Computed values

Within RPBE//rev-vdW-DF2, the reaction CH2CNHC* → CH2CNC* + H* on Rh(111) (remark: not checked against measurements) is found to have a reaction energy with each species adsorbed separately of -0.02 eV.
Within ωB97M-V/SMD//B3LYP-D4, the aqueous oxidation of the Si-Si bond of SiH-Si at a corner of a ten-atom cage cut from silicon and capped with H, as on a (111) face (a cluster model of silicon) by H2O2 (3 further explicit waters, etchant at 1 mol/L, one-step oxidation) (remark: this method missed its lab check) is found to have a gas-phase electronic energy component of the Gibbs free energy of activation at 25 °C of 43.1 kJ/mol, a continuum solvation component of the Gibbs free energy barrier at 25 °C of 22.8 kJ/mol, a contribution of the zero-point energy change to the free energy of activation at 25 °C of -0.6 kJ/mol, a thermal enthalpy component of the free energy barrier at 25 °C of -0.2 kJ/mol and a ΔG‡ − ΔH‡ at 25 °C (entropic term, −TΔS‡) of 55.9 kJ/mol.
Within PBEsol ΔSCF on r2SCAN+rVV10 geometries, an F atom (bonded to Si and Ti of the surface) of reacted WF6 (split into F4W (on Si and Ti), F (on Si and Ti) and F (on Ti)) on bare C54-TiSi2(001) (coverage 0.64 per nm²) (remark: not checked against measurements; the thin slab distorts; the surface is metastable, as it has a lower form; other products may be lower) is found to have a F 1s binding energy shift relative to F bonded to W in gas-phase WF$_6$ (work function of the adsorbate-free surface added) of -3.67 eV.
F-for-Te substitution in a freestanding 2H-phase MoTe$_2$ monolayer was studied in r2SCAN+rVV10 (remark: not checked against measurements), where its E$_f$(q = 0), F$_2$ gas and solid Te references equals -1.28 eV.
Within PBEsol on r2SCAN geometries, solute Fe atoms in Al1 Ni1 (#221) (chemical-potential range limited by precipitation of the pure elements or by vacancies forming spontaneously, without other compounds as competing phases) (remark: the same calculation in r2SCAN missed its lab check) is found to have a Q (V_Al mechanism, equilibrium, Ni-rich, from the most stable site) of 3.28 eV and a Q (V_Al mechanism, equilibrium, Al-rich, from the most stable site) of 6.19 eV.
Within transition-state theory on ωB97M-V//r2SCAN+rVV10, the reaction [C2H3O2]* + Ru(cymene)(chd) → [C2H3O2]Ru(cymene)* + chd (Ru(cymene)(chd) = (1,3-cyclohexadiene)(p-cymene)ruthenium) at a full inhibitor layer of acetic acid (bound by AcOH + NH2* → C2H3O2* + NH3; 4.3 per nm²), less one molecule per cell, on amorphous Si3N4 with 4.3 NH2 and 4.3 NH per nm² (1.16 nm² cell, gas at 10 Pa) (remark: not checked against measurements; from a constrained structure, not a true saddle; its edge-sharing tetrahedra may be unusually reactive; one patch of a glass that a learned potential made; the slab has a lower form; the true top may be higher; with estimated vibrations) is found to have a decadic logarithm of the rate coefficient in s⁻¹ for reaction out of the adsorbed state at 250 °C of -19.0.
gaseous Ta(NH2) (name: amidotantalum) was studied in r2SCAN-D4//ωB97X-D3(BJ) (remark: the singlet is spin-contaminated, so the true gap is probably about twice this), where its electronic energy difference (singlet minus triplet) equals 0.32 eV.
gaseous RuH(CO)2 (name: dicarbonylhydridoruthenium) was studied in binary-encounter-Bethe (BEB) theory on Hartree-Fock orbitals with an ωB97M-V threshold (remark: not checked against measurements; Hartree-Fock's electronic state may differ from DFT's), where its σ$_{ion}$ (total, electron impact, 10 eV) equals 0.312 Å², its σ$_{ion}$ (total, electron impact, 12 eV) equals 0.978 Å², its σ$_{ion}$ (total, electron impact, 15 eV) equals 2.20 Å², its σ$_{ion}$ (total, electron impact, 20 eV) equals 4.22 Å², its σ$_{ion}$ (total, electron impact, 30 eV) equals 7.63 Å² and its σ$_{ion}$ (total, electron impact, 50 eV) equals 10.6 Å².
the gas-phase reaction Zn(N(CH3)2)(C2H5) → ZnH(N(CH3)2) + C2H4 was studied in optB88-vdW//PBE0-D3(BJ) (remark: the same calculation in ωB97M-V missed its lab check on main-group barriers), where its single-step activation enthalpy at 298 K equals 190.5 kJ/mol.
Within HSE06 hybrid DFT, substitutional Sn on the Se site in freestanding 1T-SnSe$_2$ monolayer (remark: the same atoms are lower as another defect; such values missed their lab check) is found to have a (1+/2+) charge transition level above the VBM of 0.29 eV, a (1+/2+) charge transition level below the CBM of 1.23 eV and a vacuum-referenced (+2/+1) charge transition level of -6.29 eV.
the reaction Al(N(CH3)2)(Me-amd)* → Al(Me-amd)* + N(CH3)2* on Al-terminated θ-CuAl2(001) (Me-amd: N,N'-dimethylacetamidinate) was studied in rev-vdW-DF2 (remark: this method missed its lab check), where its energy barrier for the surface reaction from the adsorbed initial state equals 0.70 eV.
Within r2SCAN meta-GGA, a Si dangling bond (backed by three C) with added H near the interface of nitrided SiO2 on the polar faces of 4H-SiC (0.7 Å into the 4H-SiC from interface 1, the Si face, (0001), of 4H-SiC against nitrided SiO2) (remark: one site in one model; a lower structure may be missing; the same calculation in HSE06 missed its lab check) is found to have a binding energy (positive if bound) relative to interstitial H 4.9 Å into the 4H-SiC (Fermi level at the VBM of 4H-SiC) of 1.50 eV, a binding energy (positive if bound) relative to interstitial H 4.9 Å into the 4H-SiC (Fermi level at mid-gap of 4H-SiC) of 3.87 eV and a binding energy (positive if bound) relative to interstitial H 4.9 Å into the 4H-SiC (Fermi level at the CBM of 4H-SiC) of 2.57 eV.